DFT results

Compound & Space group & System & Functional & Remark & Result \\
\hline
monoclinic potassium tetratitanate & C2/m & - & r²SCAN+D3(BJ) & doubtful & hole mass (harmonic mean over directions) 5.052 m_e \\
monoclinic AsSbSTe$_{2}$ & Cm & at the lattice parameters of InSbSTe$_{2}$ & HSE06 & - & calculated band gap 0.00 eV \\
FePd5Sb & P4/mmm & -2.25% uniaxial strain along [110] & r2SCAN & - & density of states within about 0.4 eV of the Fermi level 0.388 states/eV per atom; largest spin moment on one atom 3.555 μB \\
monoclinic Rb$_{2}$LaBiTe$_{4}$ & P2/m & P = 1 GPa & HSE06 & - & calculated smallest direct gap 2.247 eV; hole mass (harmonic mean over directions) 0.552 m_e \\
hexagonal LaPd$_{2}$Ga & P6$_{3}$/mmc & - & r2SCAN & - & formation energy -0.88 eV per atom \\
Pb5Se2Te3 & Immm & - & PBEsol & - & calculated smallest direct gap 0.372 eV \\
monoclinic Ca$_{3}$Mn$_{2}$N$_{4}$ & C2/m & ferromagnetically ordered & vdW-DF-cx & doubtful: it includes the strain energy of another functional's geometry & formation energy -0.91 eV per atom \\
Ti8Ir3Cu5 & P4mm & - & HSE06 & - & calculated band gap 0.00 eV \\